First-principles data

According to r2SCAN+rVV10, an unsupported (101) nanosheet comprising 8 cationic layers of orthorhombic Pca21-Hf0.5Zr0.5O2 (c-axis polarization, Hf and Zr occupying alternate planes, 1×2 lateral cell, adsorbed F⁻ on the positive face and F on O sites on the negative face, each at a coverage of 1 per 74 Å²) (remark: not checked against measurements; the k-mesh can miss a band edge) has an ionisation energy (polarization's positive face) of 6.45 eV, an ionisation energy (polarization's negative face) of 7.00 eV, an electron affinity (polarization's positive face) of 2.95 eV, an electron affinity (polarization's negative face) of 3.49 eV and a computed band gap (counting any surface states) of 3.5 eV.
At the r2SCAN on r2SCAN+rVV10 geometries level, an M-phase (P21/c) HfO2 (010) film with 6 layers of metal ions and vacuum on both sides (NH-for-O exchange at a coverage of 2 per 26 Å² on each surface) (remark: not checked against measurements; sensitive to the arrangement of H) shows a magnitude of the difference between its faces' vacuum levels of 0.00 eV.
At the DFT-r2SCAN level, an O atom (neighbours Zn at 1.99 Å (which has 3 O), Ga at 1.99 Å (5 O), Ga at 2.05 Å (5 O), In at 2.20 Å (6 O); 2.74 Å from the defect) at an O vacancy (charge 0; the missing O was bonded to 1 Ga and 2 Zn; nearest metals Ga at 1.5 Å, Zn at 1.7 Å, Zn at 1.9 Å, Ga at 2.7 Å and Ga at 2.7 Å) in amorphous InGaZnO4 generated with a cooling rate of 270 K/ps (remark: such values missed their lab check; a learned potential made the glass; includes a lasting rearrangement of the glass) shows a quadrupole coupling C_Q of ¹⁷O of -1.28 MHz and a field-gradient asymmetry η of 0.24.
At the HSE06-D3(BJ)//r2SCAN+rVV10 level, the reaction N-H* + WCl5 → N-WCl4* + HCl at a full inhibitor layer of acetylacetone (enol) (bound by Hacac + NH2* → C5H7O2* + NH3; 3.4 per nm²), less one molecule per cell, on amorphous Si3N4 with 4.3 NH2 and 4.3 NH per nm² (1.16 nm² cell) (remark: not checked against measurements; its edge-sharing tetrahedra may be unusually reactive; one patch of a glass that a learned potential made; the slab has a lower form) shows a reaction energy (from the separated reactants to the separated products) of -0.67 eV.
At the r2SCAN+rVV10 level, the reaction F* + H* → HF(g) (recombinative desorption) at neighbouring atoms of two dimers in one row (Ge-F and Ge-H) on otherwise clean Si(001)-2×1 (2.36 nm² cell) (remark: a state with two lone dangling bonds may have a lower, spin-polarized form) shows a zero-point correction to the reaction energy (to the separated products) of -0.02 eV.
According to r2SCAN+rVV10, the reaction [C9H15N2]* + Hf(NMe2)4 → NMe2* + [C9H15N2]Hf(NMe2)3* (Hf(NMe2)4 = tetrakis(dimethylamido)hafnium) at a full inhibitor layer of 1,3-diisopropylimidazol-2-ylidene (bound by IiPr → C9H15N2* + ½ H2; 1.3 per nm²) on bare W(110) surface (1.48 nm² periodic slab model) (remark: not checked against measurements; from a constrained structure, not a true saddle) has a transition-state energy (relative to the separated reactants) of 1.96 eV and an activation barrier (from the adsorbed state) of 3.07 eV.
At the harmonic transition-state theory on optB88-vdW//rev-vdW-DF2 level, *NH2NH → *NHNH + *H over Ru(0001) (remark: the same calculation in rev-vdW-DF2 missed its lab check on barriers) shows a log10 of the forward rate constant in s⁻¹ (200 °C) of 2.6, a log10 of the forward rate constant in s⁻¹ (300 °C) of 4.6, a log10 of the forward rate constant in s⁻¹ (400 °C) of 6.0 and a log10 of the backward rate constant in s⁻¹ (300 °C, per site at unit coverages) of 3.3.
According to LDA on r2SCAN+rVV10 geometries, a shorted capacitor of wurtzite AlN (0001) between TiN(110) electrodes (8 cation planes thick, rock-salt TiN strained to fit the film, abrupt single-domain model) (remark: not checked against measurements; the electrode is strained by up to 6.0%) has an out-of-plane electric field in the film (negative if it opposes the polarization) of -8.1 MV/cm.